{"compound": "Mg2MnO3", "space_group": "I4/mmm", "system": "double counting: following, kelvin: 600", "method": "PBEsol+DMFT at 600 K, paramagnetic", "Eg (DMFT, paramagnetic) [eV]": 3.6, "maximum persistent local magnetic moment along one axis in the paramagnetic state (DMFT) [Bohr magnetons]": 4.8, "maximum instantaneous local moment along a single axis (DMFT) [Bohr magnetons]": 4.84}
{"compound": "BiCoAsO6", "space_group": "P312", "system": "double counting: following, kelvin: 600", "method": "PBEsol+DMFT at 600 K, paramagnetic", "Eg (DMFT, paramagnetic) [eV]": 0.0, "maximum persistent local magnetic moment along one axis in the paramagnetic state (DMFT) [Bohr magnetons]": 1.0, "maximum instantaneous local moment along a single axis (DMFT) [Bohr magnetons]": 1.52}
{"compound": "Li2TcCl6", "space_group": "C2/m", "system": "double counting: following, kelvin: 600", "method": "PBEsol+DMFT at 600 K, paramagnetic", "Eg (DMFT, paramagnetic) [eV]": 0.4, "maximum persistent local magnetic moment along one axis in the paramagnetic state (DMFT) [Bohr magnetons]": 2.7, "maximum instantaneous local moment along a single axis (DMFT) [Bohr magnetons]": 3.00}
{"compound": "BaCoWO6", "space_group": "P312", "system": "double counting: following, kelvin: 600", "method": "PBEsol+DMFT at 600 K, paramagnetic", "Eg (DMFT, paramagnetic) [eV]": 0.5, "maximum persistent local magnetic moment along one axis in the paramagnetic state (DMFT) [Bohr magnetons]": 1.0, "maximum instantaneous local moment along a single axis (DMFT) [Bohr magnetons]": 1.54}
{"compound": "MnCrO4", "space_group": "Cmcm", "system": "double counting: following, kelvin: 600", "method": "PBEsol+DMFT at 600 K, paramagnetic", "Eg (DMFT, paramagnetic) [eV]": 1.5, "maximum persistent local magnetic moment along one axis in the paramagnetic state (DMFT) [Bohr magnetons]": 4.7, "maximum instantaneous local moment along a single axis (DMFT) [Bohr magnetons]": 4.75}
{"compound": "Fe3O4", "space_group": "Imma", "system": "double counting: following, kelvin: 600", "method": "PBEsol+DMFT at 600 K, paramagnetic", "Eg (DMFT, paramagnetic) [eV]": 3.7, "maximum persistent local magnetic moment along one axis in the paramagnetic state (DMFT) [Bohr magnetons]": 4.7, "maximum instantaneous local moment along a single axis (DMFT) [Bohr magnetons]": 4.77}
{"compound": "Ca2Fe3O7", "space_group": "P-1", "system": "double counting: following, kelvin: 600", "method": "PBEsol+DMFT at 600 K, paramagnetic", "Eg (DMFT, paramagnetic) [eV]": 1.0, "maximum persistent local magnetic moment along one axis in the paramagnetic state (DMFT) [Bohr magnetons]": 4.7, "maximum instantaneous local moment along a single axis (DMFT) [Bohr magnetons]": 4.72}
{"compound": "Ba4Fe3TiO12", "space_group": "Im-3", "system": "double counting: following, kelvin: 600", "method": "PBEsol+DMFT at 600 K, paramagnetic", "Eg (DMFT, paramagnetic) [eV]": 0.5, "maximum persistent local magnetic moment along one axis in the paramagnetic state (DMFT) [Bohr magnetons]": 3.8, "maximum instantaneous local moment along a single axis (DMFT) [Bohr magnetons]": 3.97}
{"compound": "KNi3TeO8", "space_group": "R-3", "system": "double counting: following, kelvin: 600", "method": "PBEsol+DMFT at 600 K, paramagnetic", "Eg (DMFT, paramagnetic) [eV]": 0.5, "maximum persistent local magnetic moment along one axis in the paramagnetic state (DMFT) [Bohr magnetons]": 1.0, "maximum instantaneous local moment along a single axis (DMFT) [Bohr magnetons]": 1.37}
{"compound": "PdCrCl6", "space_group": "C2", "system": "double counting: following, kelvin: 600", "method": "PBEsol+DMFT at 600 K, paramagnetic", "Eg (DMFT, paramagnetic) [eV]": 0.4, "maximum persistent local magnetic moment along one axis in the paramagnetic state (DMFT) [Bohr magnetons]": 3.0}
{"compound": "orthorhombic LaMnO3", "system": "double counting: following, kelvin: 600", "expt.": "LaMnO3 (perovskite, Pnma): band gap 1.1 eV", "method": "PBEsol+DMFT at 600 K, paramagnetic", "Eg (DMFT, paramagnetic) [eV]": 0.0, "maximum persistent local magnetic moment along one axis in the paramagnetic state (DMFT) [Bohr magnetons]": 3.9, "maximum instantaneous local moment along a single axis (DMFT) [Bohr magnetons]": 3.99}
{"compound": "CrCl2", "space_group": "Immm", "system": "double counting: following, kelvin: 600", "method": "PBEsol+DMFT at 600 K, paramagnetic", "Eg (DMFT, paramagnetic) [eV]": 2.1, "maximum persistent local magnetic moment along one axis in the paramagnetic state (DMFT) [Bohr magnetons]": 4.0, "maximum instantaneous local moment along a single axis (DMFT) [Bohr magnetons]": 4.03}
{"compound": "KCrCl3", "space_group": "P2/m", "system": "double counting: following, kelvin: 600", "method": "PBEsol+DMFT at 600 K, paramagnetic", "Eg (DMFT, paramagnetic) [eV]": 2.6, "maximum persistent local magnetic moment along one axis in the paramagnetic state (DMFT) [Bohr magnetons]": 4.0, "maximum instantaneous local moment along a single axis (DMFT) [Bohr magnetons]": 4.03}
{"compound": "MnScTiO4", "space_group": "C2/c", "system": "double counting: following, kelvin: 600", "method": "PBEsol+DMFT at 600 K, paramagnetic", "Eg (DMFT, paramagnetic) [eV]": 0.7, "maximum persistent local magnetic moment along one axis in the paramagnetic state (DMFT) [Bohr magnetons]": 4.8, "maximum instantaneous local moment along a single axis (DMFT) [Bohr magnetons]": 4.84}
{"compound": "Na4NiSbO6", "space_group": "C2", "system": "double counting: following, kelvin: 600", "method": "PBEsol+DMFT at 600 K, paramagnetic", "Eg (DMFT, paramagnetic) [eV]": 0.0, "effective mass enhancement from dynamical mean-field theory": 2.7, "DMFT-calculated electronic heat capacity coefficient per f.u. [mJ/(mol K²)]": 55.7, "maximum persistent local magnetic moment along one axis in the paramagnetic state (DMFT) [Bohr magnetons]": 1.0, "maximum instantaneous local moment along a single axis (DMFT) [Bohr magnetons]": 1.38}
{"compound": "La2YMn3P3O3", "space_group": "Pmmn", "system": "double counting: following, kelvin: 600", "method": "PBEsol+DMFT at 600 K, paramagnetic", "Eg (DMFT, paramagnetic) [eV]": 0.6, "maximum persistent local magnetic moment along one axis in the paramagnetic state (DMFT) [Bohr magnetons]": 4.3, "maximum instantaneous local moment along a single axis (DMFT) [Bohr magnetons]": 4.38}